Formula; System; Theory; Remark; Mo-F distance in the transition state (breaking bond) [Å]; Magnitude of the transition state's imaginary frequency (rigid slab) [cm-1]; Net Bader charge on the adsorbate in the transition state [e]; Zero-point correction to the forward barrier [eV]
MoF6* → MoF5* + F* on Mo(110) already carrying 5.3 × 10¹⁴ NH/cm²; in-plane cell area 1.12 nm²; rev-vdW-DF2; "the layer rearranges into a higher form than its reference, and a lower one may exist; DFT didn't follow the whole path; the saddle is mainly another motion than the bond's breaking"; 2.02; 79; -1.47; 0.00